{"compound": "the aqueous cleavage of the Si-O bond of Si(OH)3-OSiH3 (a cluster model of SiO2) by water (helped by NH4⁺)", "system": "3 further explicit waters, etchant at 1 mol/L, associative path", "method": "ωB97M-V/SMD//B3LYP-D4", "remark": "this method missed its lab check; in ωB97M-V/SMD it lies below a neighboring minimum, so is no barrier from that side", "Gibbs free energy of the first transition state (Si-O bond formation and H transfer) relative to the separated reactants at 25 °C [kJ/mol]": 80.7, "Gibbs free energy change from the isolated reactants to the second transition state (hydrogen transfer) at 25 °C [kJ/mol]": 85.8, "Gibbs free energy of TS3 (Si-O bond cleavage) relative to the separated reactants at 25 °C [kJ/mol]": 79.9}
{"compound": "gas-phase dissociative electron attachment e⁻ + GaH2Ph → GaH2⁻ + Ph", "method": "PBE0-D3(BJ)//ωB97X-D3(BJ)", "remark": "not checked against measurements", "thermochemical threshold at 0 K [eV]": 2.47}
{"compound": "bare anatase TiO2(101)", "system": "recoil ejection of O from the surface, kick along the outward normal to the O atom, which has 3 O-Ti bonds to the surface and lies 0.64 Å below the highest atom, 1.16 nm² cell at 0 K", "method": "r2SCAN molecular dynamics", "remark": "not checked against measurements", "outward E_kin of O after escape (estimate for 10.32 eV recoil) [eV]": 0.51, "outward E_kin of O after escape (estimate for 12.65 eV recoil) [eV]": 2.99}
{"compound": "gas-phase dissociative ionization e⁻ + SiMe2(SH) → SiMe(SH) + CH3⁺ + 2 e⁻", "method": "B2GP-PLYP-D3(BJ)//ωB97X-D3(BJ)", "remark": "not checked against measurements", "thermochemical threshold at 0 K [eV]": 11.99}
{"compound": "wurtzite ZnO", "system": "In at the Zn position, charge +1, atom: O with 3 Zn at 2.00 to 2.02 Å and 1 In at 2.06 Å, 2.1 Å from the defect", "method": "r2SCAN ΔSCF", "remark": "such values missed their lab check", "O 1s core-level shift relative to the perfect crystal [eV]": 0.79, "O 1s initial-state CLS vs. defect-free bulk [eV]": 0.87, "screening contribution to the O 1s binding-energy shift with respect to the pristine crystal [eV]": -0.08}
{"compound": "OH-terminated amorphous SiO2 (4.1 OH nm⁻²)", "system": "octylphosphonic acid adsorbed, 2.90 nm² cell", "method": "transition-state theory on rev-vdW-DF2//r2SCAN+rVV10", "remark": "not checked against measurements; one patch of a glass that a learned potential made; the slab has a lower form", "Arrhenius activation energy for molecular desorption (250 °C) [eV]": 1.61, "log10 of the first-order rate constant for molecular desorption in s⁻¹ at 150 °C": 2.1, "log10 of the first-order rate constant for molecular desorption in s⁻¹ at 250 °C": 5.8, "log10 of the first-order rate constant for molecular desorption in s⁻¹ at 350 °C": 8.3, "log10 of the first-order rate constant for molecular desorption in s⁻¹ at 450 °C": 10.0}
{"compound": "aqueous cleavage of the Si-F bond of Si(SiH3)3-F (a cluster model of silicon after a halogen's etch) by water (helped by NH4⁺)", "system": "3 further explicit waters, etchant at 1 mol/L, an alternative to the lowest path found, associative path", "method": "ωB97M-V/C-PCM//B3LYP-D4", "remark": "this method missed its lab check", "free energy of activation ΔG_act (25 °C, max. rise from reactants or any prior minimum) [kJ/mol]": 100.9}
{"compound": "4H-SiC", "space_group": "P63mc", "system": "vanadium (V, which isn't a vacancy) on Si's site, on the 2a site with 4 C neighbours at a mean 1.88 Å", "method": "r2SCAN with HSE06 band edges", "remark": "this method missed its lab check on levels", "ZPL (e⁻ capture at q = +1) [eV]": 1.67, "relaxation energy for electron capture in charge state +1 [eV]": 0.35, "average phonon energy for electron capture in charge state +1 [meV]": 93, "HR factor S, lower limit (e⁻ capture, charge state +1)": 3.8, "classical barrier for nonradiative electron capture in the +1 charge state [eV]": 1.22, "PL FWHM (300 K, electron capture, initial charge +1) [eV]": 0.44}